## monoclinic Al₂TeS (C2/m)
rVV10 results
bulk modulus: 28 GPa

## MgRhCuGa (F-43m)
HSE12s results
bulk modulus: 128 GPa

## BaBe2PAs (I4mm)
PET-OMAD-S (machine-learned potential) results
bulk modulus: 62 GPa

## rhombohedral IrPtNiSi₃ (R3m)
DFT-PBEsol results
bulk modulus: 158 GPa

## CsK2InCl6 (R3)
DFT (LDA) results
bulk modulus: 19 GPa

## trigonal HfCrSi₂C₄ (P3m1)
SevenNet-0 (machine-learned potential) results
remark: doubtful: the cell is unstable against strain in DFT
bulk modulus: 200 GPa

## orthorhombic Pd₄Ni (Immm)
MACE-MPA-0 (machine-learned potential) results
bulk modulus: 156 GPa

## orthorhombic Zr₅Sn (Cmmm)
PET-OMat-S (machine-learned potential) results
bulk modulus: 92 GPa

## triclinic LuAlBr₂Cl₄ (P1)
PET-OMat-S+D3(BJ) (machine-learned potential) results
bulk modulus: 17 GPa

## SrAgAsO4 (Cmcm)
Hartree-Fock results
bulk modulus: 72 GPa

## trigonal RbNaHgF₆ (P312)
DFT-PBEsol results
remark: doubtful: the cell is unstable against strain in DFT
bulk modulus: 21 GPa

## orthorhombic In₆AlAsSb₆ (Imm2)
DFT-PBEsol results
bulk modulus: 45 GPa

## Mo2CuRh (P4/mmm)
PET-MAD-S 1.6 (machine-learned potential) results
bulk modulus: 233 GPa

## rhombohedral BaNiBr₆ (R-3m)
DFT-HSE06 results
bulk modulus: 10 GPa

## orthorhombic Nb₂WCN₂ (Amm2)
DFT-HSE06 results
bulk modulus: 363 GPa

## tetragonal YPd₃P (I4mm)
DFT-PBEsol results
bulk modulus: 152 GPa